r2SCAN+rVV10 gives the reaction N-H* + P(NMe2)3 → N-P(NMe2)2* + HNMe2 (first ligand exchange) on (0001) face of β-Si<sub>3</sub>N<sub>4</sub> bearing 6.0 NH<sub>2</sub> and 6.0 NH per 100 Å² (simulation box cross-sectional area: 1.50 nm2) a post-reaction bond distance R(P-N) of the newly formed bond of 1.68 Å.